{"formula": "amorphous Ga-Zn oxide (Ga:Zn = 2:1)", "case": "O atom (bonded to 3 Ga at 1.81 to 2.13 Å), defect-free, quenched sample 7", "xc": "r²SCAN with semicore states", "remark": "such values missed their lab check; a learned potential made the glass; the sign means little, as η is near 1", "¹⁷O quadrupolar coupling constant C_Q [MHz]": -3.92}
{"formula": "amorphous mixed oxide of indium, gallium and zinc in the atomic proportions 1:4:1", "case": "O atom (bonded to 2 In and 2 Ga; to 1 In and 2 Ga without the defect; 3.45 Å from the defect) at an O vacancy (charge +2; the missing O was bonded to 1 In and 2 Ga; nearest metals Ga at 2.6 Å, In at 2.6 Å, Ga at 2.8 Å, Ga at 3.0 Å and Ga at 3.2 Å)", "xc": "HSE06 on r²SCAN geometries", "remark": "such values missed their lab check; a learned potential made the glass", "¹⁷O quadrupolar coupling constant C_Q [MHz]": -2.54}